rev-vdW-DF2 gives Au adatom on free-standing 1L 1H-TaS2 with one top-face S atom exchanged for O (remark: the same calculation in r2SCAN+rVV10 missed its lab check) an Eb at the lowest-energy site, relative to the free atom (positive = bound) of 1.78 eV, a relative energy of the permeation transition state (reference: isolated atom) of 1.16 eV, a most favorable site energy measured from bulk gold of 1.59 eV, an energy change on moving one Au atom from the bulk to the transition state for crossing the sheet of 4.53 eV, an energy change from an adatom on the pristine sheet to the most stable site of -0.01 eV and a ΔETS for passing through the sheet (ref. adatom on pristine sheet) of 2.93 eV.

r2SCAN+rVV10 gives the etch step (*O)3SiH + HF(g) + NH3(g) → (*O)2SiHF + *OH + NH3(g) (HF breaking the Si-O back bond, with NH3 as the proton's relay) on α-cristobalite SiO2(101) with 4.9 Si-H per nm² (supercell cross-section 1.63 nm²) a zero-point contribution to the pre-reaction co-adsorption energy of the two molecules of 0.16 eV and a ΔE_ZPE (separated reactants → separated products) of 0.10 eV.

HSE06 (partly with r2SCAN force constants) + T-matrix and Boltzmann transport gives a K substitutional on Si (K_Si) in zinc-blende silicon carbide (net charge: +1, unpaired electrons: 2, free-carrier scattering omitted) (remark: the same calculation in r2SCAN missed its lab check on dopants that give free carriers; the defect's scattering is probably a little low; leaves out scattering by the defect's spin or reorientation; may not be converged in the phonon mesh) a phonon thermal conductivity at room temperature and a defect density of 1 × 10¹⁷ cm⁻³ of 537 W/(m·K), a κph (T = 300 K, n_def = 1 × 10¹⁸ cm⁻³) of 507 W/(m·K), a κL at room temperature with 1 × 10¹⁹ defects/cm³ of 399 W/(m·K) and a phononic thermal conductivity at room temperature with 1 × 10²⁰ defects per cubic centimeter of 210 W/(m·K).

PBEsol + Boltzmann transport with a constant mean free path gives anti-NiAs-type niobium nitride (crystal structure from r2SCAN) (remark: the same calculation in r2SCAN missed its lab check) a Hall carrier density at 295 K from the absolute value of the average Hall coefficient of 1.62 ×10²² cm⁻³ and a Hall mobility μH at 295 K per nanometer of mean free path of 1.76 cm²/Vs.

r2SCAN+rVV10 gives the reaction Si-H + HF → Si-F + H2 of one molecule with one Si-H bond in Si-rich a-SiN:H with 13 at.% H (Si52N56H16 model) (at one 1.48 Å bond picked as typical, with the attacked Si bonded to 1 H, 2 N and 1 Si, and the leaving H to 1 Si, at the transition state) (remark: the glass is a bond-switching model) a q_Bader(attacked Si) of 1.89 e, a leaving H Bader charge of -0.54 e, a Bader charge of the fluorine from the molecule of -0.77 e and a partial charge (Bader) on the transferred H of 0.46 e.

vdW-DF2 predicts that CO2/TiN(111) (Ti-terminated, clean) (non-dissociative adsorption, θ = 1.08 nm⁻²) (remark: the same calculation in r2SCAN+rVV10 missed its lab check; the program warned about an electronic state; at best metastable, as a reacted form is lower in r2SCAN+rVV10) has an E_slab+ads − E_slab − E_ads,free of -2.72 eV.

HSE06 hybrid DFT predicts that interstitial fluorine near the interface between amorphous HfO2 and the underlying amorphous InGa3Zn2O8 (in a-HfO2, 0.1 Å from interface 1, bonded to 1 Hf + 1 Zn for q = +1 and 2 Hf + 1 Zn for q = -1) (remark: one site in one model; this method missed its lab check) has an a_iso (17O, atom with the most spin, q = 0) of -56.8 MHz.

HISS gives F on O's site in amorphous Ga-Zn oxide (Ga:Zn = 1:1) (at an O site originally bonded to Ga at 1.84 Å, Ga at 1.89 Å, Zn at 1.91 Å) (remark: a learned potential made the glass; not checked against measurements; one site in one model; includes a lasting rearrangement of the glass) an O-vacancy filling reaction energy vs. ½F2 (q_empty = 0, q_filled = +1, EF at CBM, favorable below zero) of -3.81 eV and an O-vacancy filling reaction energy vs. ½F2 (q_empty = +2, q_filled = +1, EF at CBM, favorable below zero) of -5.90 eV.